Computed values

orthorhombic Ag4ZnGa (Pnma, #62) by DFT-r2SCAN => formation energy from the elements -0.04 eV per atom
La3AuSi3 (Imm2) by DFT-r2SCAN => formation energy from the elements -0.84 eV per atom